Calculated properties

methylated amorphous SiO2 (a model of SiOCH), with 2.8 Si-CH3 and 1.4 OH per nm², reaction OH* + iPrOH → OiPr* + H2O (iPrOH = isopropanol), 1.45 nm² cell, gas at 10 Pa
functional: transition-state theory on rev-vdW-DF2//r2SCAN+rVV10
remark: this method missed its lab check on sticking probabilities; one patch of a glass that a learned potential made; the slab may have a lower form
Arrhenius activation energy of the reaction from the adsorbed state (250 °C): 1.25 eV
log10 of the rate constant of the reaction from the adsorbed state in s⁻¹ (250 °C): -0.5
log10 of the reverse rate constant in s⁻¹ (250 °C): 1.2
log10 of the reaction probability per collision (250 °C): -11.0

amorphous InGaZnO₄ with a low mass density of 5.53 g cm⁻³, In atom (bonded to 5 O; 3.79 Å from the defect) at an O vacancy holding one H (charge -1; as H on metal; the missing O was bonded to 1 Ga and 2 Zn; nearest metals Zn at 1.8 Å, Zn at 2.5 Å, Ga at 2.7 Å, Zn at 3.4 Å and Ga at 3.8 Å)
functional: r²SCAN
remark: such values missed their lab check, which had only other elements; a learned potential made the glass; metals trap two of the electrons, and in HSE06 such forms are almost never as stable as charge +1
quadrupole coupling C_Q of ¹¹⁵In: -266 MHz
field-gradient asymmetry η: 0.67

bare Ru(0001), band of the in-plane vibration of H bonded to three Ru (the higher in wavenumber of 2 such; one mode per cell) at the reacting site before the step OMe* + H* → MeOH (earlier: MeOH dissociates at a bond to H), 1.0 nm² cell
functional: PBEsol
remark: not checked against measurements
infrared intensity (per cell, field normal to the surface): 0.1 km/mol

substitutional B at a lattice site 5.2 Å below the ferromagnetic Ni(100) surface
functional: BEEF-vdW on rescaled rev-vdW-DF2 geometries
remark: the same calculation in rev-vdW-DF2 missed its lab check on pure metals
substitution energy (B taken from gaseous BH3 minus 3/2 H2, Ni returned to ferromagnetic solid Ni): -0.11 eV

gas-phase reaction HfCp2Cl2 + SiH3OH → Hf(OSiH3)Cp2Cl + HCl, second reactant: a molecular model of a lone silanol, in its smallest model; surface modeled: silica
functional: ωB97M-V//ωB97X-D3(BJ)
Eckart tunneling factor at the highest transition state (100 °C): 1
Eckart tunneling factor at the highest transition state (200 °C): 1
Eckart tunneling factor at the highest transition state (300 °C): 1
Eckart tunneling factor at the highest transition state (400 °C): 1

CH₃O(ads) → CH₃(ads) + O(ads) on Si-terminated PtSi(011) (axes b < a < c)
functional: harmonic transition-state theory on RPBE//rev-vdW-DF2
log10 of the forward rate constant in s⁻¹ (200 °C): -10.2
log10 of the forward rate constant in s⁻¹ (300 °C): -6.2
log10 of the forward rate constant in s⁻¹ (400 °C): -3.5

aqueous cleavage of the Si-Si bond of Si(BH3⁻)(SiH3)(OH)-SiH3 (a cluster model of silicon with boron) by F⁻, 1 M etchant, +3 explicit H2O, direct reaction, no adduct formed
functional: ωB97M-V/C-PCM//B3LYP-D4
remark: this method missed its lab check; continuum solvation is poor at so high a charge
Gibbs energy of the reactant complex relative to the separated reactants (25 °C): 26.7 kJ/mol
Gibbs energy of the first transition state relative to the separated reactants (Si-F forms and Si-Si breaks, 25 °C): 76.7 kJ/mol
Gibbs energy of the intermediate relative to the separated reactants (with the bond broken and a new group on the center, 25 °C): 39.6 kJ/mol
Gibbs energy of the second transition state relative to the separated reactants (H transfer, 25 °C): 52.3 kJ/mol
Gibbs energy of the product complex relative to the separated reactants (25 °C): -36.9 kJ/mol

Li-Pt-Al compound LiPtAl₂ in Fm3̄m, #225, cell and coordinates from the r²SCAN meta-GGA
functional: HSE06
ballistic conductance per area (across the (001) plane): 0.681 ×10¹⁵ S/m²
ballistic conductance per area (across the (110) plane): 0.689 ×10¹⁵ S/m²
ballistic conductance per area (across the (111) plane): 0.724 ×10¹⁵ S/m²

BBB* → B2* + B* on Al/Rh-terminated RhAl(110)
functional: rev-vdW-DF2
remark: the barrier may be too low, as DFT didn't follow the whole path
B-B distance in the transition state (breaking bond): 2.48 Å
magnitude of the transition state's imaginary frequency (rigid slab): 95 cm-1
net Bader charge on the adsorbate in the transition state: -1.02 e
zero-point correction to the forward barrier: -0.04 eV

CH₃NH₂_ads → CH₂NH₂_ads + H_ads step on the Ru/Si-terminated surface of CsCl-type RuSi(110)
functional: RPBE//rev-vdW-DF2
remark: not checked against measurements
reaction energy (each species adsorbed separately): 0.77 eV

bare TiN(100), reaction Hf(MeCp)2Me(OMe) → Hf(MeCp)2(OMe)* + Me* (Hf(MeCp)2Me(OMe) = methoxo(methyl)bis(methylcyclopentadienyl)hafnium), 1.16 nm² cell
functional: rev-vdW-DF2//r2SCAN+rVV10
remark: not checked against measurements
reaction energy (from the separated reactants to the adsorbed products): -1.25 eV

electron-attachment-induced fragmentation of vapor-phase BHCl₂ into BCl₂⁻ and neutral H
functional: CCSD(T)//ωB97X-D3(BJ)
remark: not checked against measurements
thermochemical threshold energy at 0 K: 3.02 eV

B⁻ formation via the gas-phase ion-pair process BN + e → B⁻ + N⁺ + e, parent molecule: boron mononitride
functional: PBE0-D3(BJ)//ωB97X-D3(BJ)
remark: not checked against measurements
thermochemical threshold energy at 0 K: 18.95 eV

COOH* → CO₂* + H* on Co/Si-terminated CoSi(100)
functional: RPBE//rev-vdW-DF2
remark: not checked against measurements
reaction energy (each species adsorbed separately): 0.20 eV

gas-phase reaction Al(N(CH3)2)3 → Al(N(CH3)2)2 + N(CH3)2
functional: optB88-vdW//PBE0-D3(BJ)
remark: not checked against measurements
reaction enthalpy at 298 K: 361.0 kJ/mol

the Σ11 (332)[1-10] symmetric tilt grain boundary in L12 Al3Sc
functional: r²SCAN
remark: a lower structure may exist; may depend on the cell's size
shortest Al-Al distance: 2.60 Å
shortest Al-Sc distance: 2.74 Å
shortest Sc-Sc distance: 3.70 Å

zinc-blende GaP in F-43m, interstitial B, in the lowest form on its migration path
functional: PBEsol
remark: not checked against measurements
relaxation volume (charge +1, Fermi level at the valence band top): 15.8 Å³
relaxation volume (charge +1, Fermi level at the conduction band bottom): 12.4 Å³

diamond cubic elemental silicon, zinc–nitrogen defect pair (Zn(Si)–N(Si)), charge 0, spin 1/2, about Cs symmetry, nucleus: Si with 4 Si at 2.36 to 2.38 Å, 2.36 Å from the atom with the most spin, mean of 2 alike
functional: PBEsol on HSE06 geometries
net spin on the atom (in its Voronoi cell): 0.036 electrons

free-standing (011) slab of polar orthorhombic (Pca21) HfO₂ with 4 cation layers, c as the polar axis, unpassivated
functional: r2SCAN+rVV10
remark: not checked against measurements; it may have no barrier to the lower form; only metastable
spacing between cation layers 1 and 2 (counted from the polarization's positive face): 1.639 Å
spacing between cation layers 2 and 3 (counted from the polarization's positive face): 1.939 Å
spacing between cation layers 3 and 4 (counted from the polarization's positive face): 1.507 Å

bare alpha-Al₂O₃ (0001), surface O atom (bonded to 2 Al, and to Si of the adsorbate; 0.2 Å above the adsorbate-free surface's top heavy atom) beside intact adsorbed trisilylamine, adsorbed at an areal density of 0.73/nm²
functional: r2SCAN ΔSCF on r2SCAN+rVV10 geometries
remark: its lab check passed, but had no case like this; at best metastable, as a reacted form is lower
core-level O 1s binding energy (from the vacuum level of the adsorbate-free surface, calibrated to one measured line): 537.09 eV
core-level O 1s binding-energy shift (relative to the substrate's own line): 1.75 eV
initial-state part of the O 1s shift (relative to the substrate's own line): 1.64 eV
final-state (screening) part of the O 1s shift (relative to the substrate's own line): 0.11 eV

isolated Rh adatom on Rh(111) with in-surface Al at a concentration of 1/4 ML
functional: r2SCAN+rVV10
remark: this method missed its lab check on metal adatoms; the program warned about an electronic state; the slab's magnetism may be an artefact; the added element's arrangement is assumed
adsorption energy from the free atom (negative if bound): -4.426 eV

initially bare Cu(111), then modified (added Cl: 4.6 per nm²), recoil ejection of CuCl from the surface, kick along the outward normal to the group CuCl as a whole with ligands that it shared with its neighbours, which has 9 Cu-Cu and 2 Cl-Cu bonds to the surface and whose Cu lies 1.82 Å below the highest atom, 0.66 nm² cell at 0 K
functional: PBEsol on r2SCAN geometries
remark: the same calculation in r2SCAN missed its lab check on differences between elements' cohesive energies
frozen-atom removal energy (to take neutral CuCl far away with every atom frozen): 5.04 eV

Sr-Ti co-doped wurtzite AlN with 12.5% Sr and 12.5% Ti on the cation sites, zero stress, one Al₃₆Sr₆Ti₆N₄₈ special quasirandom structure (SQS)
functional: PBEsol
remark: the same calculation in r2SCAN+rVV10 missed its lab check
electromechanical coupling kt²: 6.0 %

metallic silver in Fm3̄m, #225, freestanding (110) thin film (t = 3.05 nm), 21 atomic layers thick, [001] transport direction, T = 300 K
functional: PBEsol + non-self-consistent spin-orbit coupling on rescaled r2SCAN geometries
remark: not checked against measurements
ballistic conductance per width (Fermi level shifted by -0.2 eV): 28.9 G₀/nm
ballistic conductance per width (Fermi level shifted by -0.1 eV): 29.3 G₀/nm
ballistic conductance per width (Fermi level shifted by +0.1 eV): 30.2 G₀/nm
ballistic conductance per width (Fermi level shifted by +0.2 eV): 30.3 G₀/nm

Si dangling bond (backed by one Ge, one O and one Si) near the interface of HfO₂/SiO₂ on Si₀.₇₅Ge₀.₂₅(001) strained to Si, 0.6 Å into the Si0.75Ge0.25 from interface 1, the upper (001) face of Si0.75Ge0.25 against SiO2, total charge 0, reaction: Si-H + NH3 → Si-NH2 + H2
functional: HISS
remark: one path at one site in one model; the molecule starts bonded to another atom; an end point may not be fully relaxed; more than one step, with one saddle converged; not checked against measurements
forward barrier: 3.99 eV

wurtzite ZnO containing 33.3 at.% beryllium relative to total cations, zero stress, one Zn₃₂Be₁₆O₄₈ special quasirandom structure (SQS)
functional: r2SCAN+rVV10
remark: not checked against measurements
longitudinal sound speed along c at open circuit: 7.20 km/s

O(2×1)/Mo(110) with threefold-hollow adsorption at θ_O = 0.5, Si atom (in Cl2HSi; bonded to H and 2 Cl, and to O of the surface) of reacted SiHCl3 (split into Cl2HSi (on O) and Cl (on Mo)), adsorbed at an areal density of 0.89/nm²
functional: RPBE ΔSCF on r2SCAN+rVV10 geometries
remark: its lab check passed, but had no case like this; other products may be lower
core-level Si 2p3/2 binding energy (from the Fermi level, calibrated to one measured line): 102.71 eV

clean MgO(100), surface Mg atom (bonded to 4 O, and to 2 F of the adsorbate; 0.2 Å above the adsorbate-free surface's top heavy atom) beside reacted F2 (split into 2 × F (on Mg)), adsorbed at an areal density of 0.71/nm²
functional: HSE06 ΔSCF on r2SCAN+rVV10 geometries
remark: its lab check passed, but had no case like this; other products may be lower
core-level Mg 2p3/2 binding-energy shift (relative to the substrate's own line): 1.06 eV

β-Si₃N₄(0001) with surface group densities of 6.0 nm⁻² (OH) and 6.0 nm⁻² (NH), tricarbonyl(cycloheptatriene)molybdenum adsorbed, 1.50 nm² supercell
functional: transition-state theory on ωB97M-V//r2SCAN+rVV10
remark: not checked against measurements; the slab has a lower form
Arrhenius activation energy of molecular desorption (250 °C): 0.75 eV
log10 of the rate constant of molecular desorption in s⁻¹ (150 °C): 9.2
log10 of the rate constant of molecular desorption in s⁻¹ (250 °C): 10.9
log10 of the rate constant of molecular desorption in s⁻¹ (350 °C): 12.0
log10 of the rate constant of molecular desorption in s⁻¹ (450 °C): 12.8

zinc tetraphosphide in P4₁2₁2, #92
functional: r2SCAN+rVV10//rev-vdW-DF2
remark: not checked against measurements
harmonic free energy of formation at 200 °C (from solid Zn and black phosphorus): -0.156 eV/atom
harmonic free energy of formation at 300 °C (from solid Zn and black phosphorus): -0.157 eV/atom
harmonic free energy of formation at 400 °C (from solid Zn and black phosphorus): -0.157 eV/atom

reaction SbFBr₂(g) + e⁻ → SbFBr⁺(g) + Br(g) + 2e⁻
functional: B2GP-PLYP-D3(BJ)//ωB97X-D3(BJ)
remark: not checked against measurements
thermochemical threshold energy at 0 K: 11.16 eV

cobalt disilicide in Fm3̄m, #225, antimony on the silicon site (Sb(Si))
functional: PBEsol
remark: not checked against measurements
formation energy relative to that of Sb's most stable site (extreme Co-rich limit, where a native defect costs no energy): 0.00 eV
formation energy relative to that of Sb's most stable site (extreme Si-rich limit, where a native defect costs no energy): 0.00 eV
formation energy relative to that of Sb's most stable site (chemical potentials midway between their two extremes): 0.00 eV